crystal	space group	system	theory	result
Ta2NbN3	Imm2	-2.25% uniaxial strain along [010]	PBEsol	D(E) averaged from about 0.4 eV below to about 0.4 eV above E_F 0.096 states/eV per atom; strain energy E_s 14.02 meV/atom; applied uniaxial stress (σ > 0 for tension) -18.70 GPa
WS2	-	2D form	revPBE	calculated E_g^dir 1.762 eV
ordered Ba0.5Sr0.5RuO3	Imm2	-1% biaxial strain in the (001) plane	LDA	calculated E_g 0.00 eV
FeCo2Pt	P2/m	+3.38% shear strain between [010] and [100]	LDA	D(E) averaged from about 0.2 eV below to about 0.2 eV above E_F 0.998 states/eV per atom; average Fermi velocity 2.884 10⁵ m/s; spin polarisation near the Fermi level -44.29 %; highest spin magnetic moment among all atomic sites 2.554 μB; strain energy E_s 5.636 meV/atom; shear component of the stress tensor 4.551 GPa